DFT results

Crystal; Symmetry; Case; Method; Remark; Result
ThCr2Si2-type Ru₂BaAs₂; -; chromium at the ruthenium position, doped with 10% chromium; PBEsol; -; "D(E) averaged from about 0.4 eV below to about 0.4 eV above E_F 0.486 states/eV per atom; spin polarization near the Fermi level -11.73 %; total spin magnetic moment of the cell 2.564 μB; maximum spin magnetic moment on a single atom 2.328 μB"
MnP-type platinum monosilicide; -; molybdenum at the platinum position, 1-in-16 replacement; SOGGA; -; D(E) averaged from about 0.4 eV below to about 0.4 eV above E_F 0.258 states/eV per atom
Nb4Se3S5; Cm; -; HSE12; -; D(E) averaged from about 0.4 eV below to about 0.4 eV above E_F 0.396 states/eV per atom
LaMg₂Ca; Fm3̄m; neutral magnesium-site vacancy, supercell size: 32 atoms; PBEsol; -; D(E) averaged from about 0.4 eV below to about 0.4 eV above E_F 0.970 states/eV per atom
Al₄ZnAg₃Ba₂; P4̄m2; neutral aluminum-site vacancy (site 1 of 3), supercell size: 30 atoms; r²SCAN; -; D(E) averaged from about 0.4 eV below to about 0.4 eV above E_F 0.566 states/eV per atom
BiNi₂Y₅; Fmmm; neutral native nickel interstitial, supercell size: 32 atoms; HSE06; -; D(E) averaged from about 0.4 eV below to about 0.4 eV above E_F 0.703 states/eV per atom
Ni₂Pt₇Co₂Fe₃; P4/mmm; aluminum at the platinum position (next to 8 Co and 4 Pt), doped with 14.3% aluminum; r²SCAN; -; "D(E) averaged from about 0.4 eV below to about 0.4 eV above E_F 0.803 states/eV per atom; spin polarization near the Fermi level -59.41 %; total spin magnetic moment of the cell 16.28 μB; maximum spin magnetic moment on a single atom 3.308 μB"
AlGaCo₄Ti₂; P4/mmm; mercury at the aluminum position, 1-in-4 replacement; r2SCAN+rVV10; -; "D(E) averaged from about 0.4 eV below to about 0.4 eV above E_F 0.456 states/eV per atom; spin polarization near the Fermi level 47.70 %; total spin magnetic moment of the cell 7.378 μB; maximum spin magnetic moment on a single atom 0.825 μB"
D022 Pd₃V; -; lead at the palladium position (site 1 of 2), 1-in-24 replacement; r²SCAN; -; "D(E) averaged from about 0.4 eV below to about 0.4 eV above E_F 0.833 states/eV per atom; spin polarization near the Fermi level 38.64 %; total spin magnetic moment of the cell 12.07 μB; maximum spin magnetic moment on a single atom 1.745 μB"
Ba2AuSb; P4/mmm; Sr substituting for Ba, 6.25% Sr; r²SCAN; -; D(E) averaged from about 0.4 eV below to about 0.4 eV above E_F 0.321 states/eV per atom
CdI2-type hafnium(IV) telluride; -; platinum at the hafnium position, 1-in-9 replacement; SOGGA; -; D(E) averaged from about 0.4 eV below to about 0.4 eV above E_F 0.308 states/eV per atom
ZrHf₃CN₂; R3m; -; r²SCAN; -; D(E) averaged from about 0.4 eV below to about 0.4 eV above E_F 0.456 states/eV per atom
BiSnTi₄N₂; P6̄m2; neutral nitrogen-site vacancy, supercell size: 32 atoms; r2SCAN+rVV10; -; D(E) averaged from about 0.4 eV below to about 0.4 eV above E_F 0.638 states/eV per atom
Sn₂ScBa₃O₉; P3̄m1; sulfur at the oxygen position (next to 2 Sn), 1-in-18 replacement; PBEsol; -; D(E) averaged from about 0.4 eV below to about 0.4 eV above E_F 0.553 states/eV per atom
C54-titanium disilicide; -; ruthenium at the titanium position, 1-in-12 replacement; r2SCAN+SOC; -; D(E) averaged from about 0.4 eV below to about 0.4 eV above E_F 0.311 states/eV per atom
AgFr₂F₆; Fm3̄m; -; r²SCAN; doubtful: the average over energy may be far from the value at the Fermi level itself, and can even change the other way; D(E) averaged from about 0.4 eV below to about 0.4 eV above E_F 0.613 states/eV per atom